{"formula": "Co_5 on monolayer h-BN", "case": "putative global minimum, unreacted with the surface", "xc": "PBEsol", "remark": "the same calculation in r2SCAN+rVV10 missed its lab check; a cluster changed between flat and heaped in this method; the flat form may be barely stable, or a saddle; the flat form isn't level", "average adatom–adatom binding energy per atom of the cluster, isolated-adatom reference (positive = attractive) [eV]": 2.28, "E_(N−1) + E1 − EN (adsorbed clusters and isolated adatom) [eV]": 3.01, "formation energy per atom relative to the bulk metal [eV]": 2.64, "cohesive energy per atom of the adsorbed cluster, including its bonding to the surface, vs. free atoms (positive = bound) [eV]": 3.18, "fragmentation energy into adsorbed clusters of 3 and 2 atoms [eV]": 3.98}
{"formula": "3-atom Ta cluster on the clean buckled-dimer Si(100)-p(2×2) surface", "case": "putative global minimum, unreacted with the surface", "xc": "PBEsol", "remark": "the same calculation in r2SCAN+rVV10 missed its lab check; may include a change of the surface itself; an atom lies within the surface; rests on an intact structure that is metastable against reacting with the surface; the flat form isn't level", "average adatom–adatom binding energy per atom of the cluster, isolated-adatom reference (positive = attractive) [eV]": -0.05, "E_(N−1) + E1 − EN (adsorbed clusters and isolated adatom) [eV]": 0.59}
{"formula": "a 4-atom Rh cluster on α-cristobalite SiO2(101) with 4.9 Si-CH3 per nm²", "case": "lowest form found, unreacted with the surface", "xc": "rev-vdW-DF2", "remark": "the same calculation in r2SCAN+rVV10 missed its lab check; an atom lies within the surface; rests on an intact structure that is metastable against reacting with the surface", "average adatom–adatom binding energy per atom of the cluster, isolated-adatom reference (positive = attractive) [eV]": 1.48, "E_(N−1) + E1 − EN (adsorbed clusters and isolated adatom) [eV]": 2.99}
{"formula": "clean AlN(10-10) surface with an adsorbed Mn_6 cluster", "case": "putative global minimum, unreacted with the surface", "xc": "HSE06+D3(BJ)//r²SCAN+rVV10", "remark": "the same calculation in r2SCAN+rVV10 missed its lab check; a larger cell may hold a lower, longer shape; the program warned about an electronic state", "average adatom–adatom binding energy per atom of the cluster, isolated-adatom reference (positive = attractive) [eV]": 0.36, "cohesive energy per atom of the adsorbed cluster, including its bonding to the surface, vs. free atoms (positive = bound) [eV]": 2.44, "fragmentation energy into adsorbed clusters of 4 and 2 atoms [eV]": 0.73}
{"formula": "6-atom copper nucleus on clean θ-TaN(0001) (Ta-terminated)", "case": "putative global minimum, unreacted with the surface", "xc": "RPBE", "remark": "the same calculation in r2SCAN+rVV10 missed its lab check; a larger cell may hold a lower, longer shape", "average adatom–adatom binding energy per atom of the cluster, isolated-adatom reference (positive = attractive) [eV]": 0.12, "E_(N−1) + E1 − EN (adsorbed clusters and isolated adatom) [eV]": 0.17, "formation energy per atom relative to the bulk metal [eV]": -0.38, "cohesive energy per atom of the adsorbed cluster, including its bonding to the surface, vs. free atoms (positive = bound) [eV]": 3.42, "fragmentation energy into adsorbed clusters of 4 and 2 atoms [eV]": 0.30, "fragmentation energy into adsorbed clusters of 3 and 3 atoms [eV]": 0.29}
{"formula": "4-atom Cu cluster on Ru(0001), with a full layer of H in fcc hollows", "case": "putative global minimum, unreacted with the surface", "xc": "RPBE", "remark": "the same calculation in r2SCAN+rVV10 missed its lab check; rests on an intact structure that is metastable against reacting with the surface", "average adatom–adatom binding energy per atom of the cluster, isolated-adatom reference (positive = attractive) [eV]": 0.44, "E_(N−1) + E1 − EN (adsorbed clusters and isolated adatom) [eV]": 0.65, "formation energy per atom relative to the bulk metal [eV]": 0.71, "cohesive energy per atom of the adsorbed cluster, including its bonding to the surface, vs. free atoms (positive = bound) [eV]": 2.33, "fragmentation energy into adsorbed clusters of 2 and 2 atoms [eV]": 1.18}
{"formula": "Al6 cluster on Cu(100)", "case": "putative global minimum, unreacted with the surface", "xc": "RPBE", "remark": "the same calculation in r2SCAN+rVV10 missed its lab check; a larger cell may hold a lower, longer shape", "average adatom–adatom binding energy per atom of the cluster, isolated-adatom reference (positive = attractive) [eV]": 0.28, "E_(N−1) + E1 − EN (adsorbed clusters and isolated adatom) [eV]": 0.54, "formation energy per atom relative to the bulk metal [eV]": -0.16, "cohesive energy per atom of the adsorbed cluster, including its bonding to the surface, vs. free atoms (positive = bound) [eV]": 3.31, "fragmentation energy into adsorbed clusters of 4 and 2 atoms [eV]": 0.59, "fragmentation energy into adsorbed clusters of 3 and 3 atoms [eV]": 0.81}
{"formula": "supported Cu_3 cluster on W(110) with a half-monolayer (2×1) adlayer of O in 3-fold hollows", "case": "putative global minimum, unreacted with the surface", "xc": "RPBE", "remark": "the same calculation in r2SCAN+rVV10 missed its lab check", "average adatom–adatom binding energy per atom of the cluster, isolated-adatom reference (positive = attractive) [eV]": 0.18, "E_(N−1) + E1 − EN (adsorbed clusters and isolated adatom) [eV]": 0.29, "formation energy per atom relative to the bulk metal [eV]": 0.53, "cohesive energy per atom of the adsorbed cluster, including its bonding to the surface, vs. free atoms (positive = bound) [eV]": 2.51}
{"formula": "a 2-atom Rh cluster on TiN(111), with a full layer of NH in the places of the next N", "case": "lowest form found, unreacted with the surface", "xc": "PBEsol", "remark": "the same calculation in r2SCAN+rVV10 missed its lab check; rests on an intact structure that is metastable against reacting with the surface; an idealized termination; the flat form isn't level", "average adatom–adatom binding energy per atom of the cluster, isolated-adatom reference (positive = attractive) [eV]": -0.10, "E_(N−1) + E1 − EN (adsorbed clusters and isolated adatom) [eV]": -0.20, "formation energy per atom relative to the bulk metal [eV]": 3.14, "cohesive energy per atom of the adsorbed cluster, including its bonding to the surface, vs. free atoms (positive = bound) [eV]": 3.54}
{"formula": "a 6-atom Ag cluster on bare ZrN(100)", "case": "lowest form found, unreacted with the surface", "xc": "r²SCAN+rVV10", "remark": "this method missed its lab check; a larger cell may hold a lower, longer shape", "average adatom–adatom binding energy per atom of the cluster, isolated-adatom reference (positive = attractive) [eV]": 0.40, "formation energy per atom relative to the bulk metal [eV]": 0.65, "cohesive energy per atom of the adsorbed cluster, including its bonding to the surface, vs. free atoms (positive = bound) [eV]": 2.52, "fragmentation energy into adsorbed clusters of 4 and 2 atoms [eV]": 0.95, "fragmentation energy into adsorbed clusters of 3 and 3 atoms [eV]": 1.19}
{"formula": "Cu_2 cluster on the clean α-Al2O3(0001) surface", "case": "putative global minimum, unreacted with the surface", "xc": "rev-vdW-DF2", "remark": "the same calculation in r2SCAN+rVV10 missed its lab check; the flat form isn't level", "average adatom–adatom binding energy per atom of the cluster, isolated-adatom reference (positive = attractive) [eV]": 1.05, "E_(N−1) + E1 − EN (adsorbed clusters and isolated adatom) [eV]": 2.10, "formation energy per atom relative to the bulk metal [eV]": 1.48, "cohesive energy per atom of the adsorbed cluster, including its bonding to the surface, vs. free atoms (positive = bound) [eV]": 2.12}
{"formula": "clean MgO(100) surface with an adsorbed Cu_5 cluster", "case": "putative global minimum, unreacted with the surface", "xc": "rev-vdW-DF2", "remark": "the same calculation in r2SCAN+rVV10 missed its lab check", "average adatom–adatom binding energy per atom of the cluster, isolated-adatom reference (positive = attractive) [eV]": 1.12, "E_(N−1) + E1 − EN (adsorbed clusters and isolated adatom) [eV]": 1.37, "formation energy per atom relative to the bulk metal [eV]": 1.43, "cohesive energy per atom of the adsorbed cluster, including its bonding to the surface, vs. free atoms (positive = bound) [eV]": 2.17, "fragmentation energy into adsorbed clusters of 3 and 2 atoms [eV]": 1.50}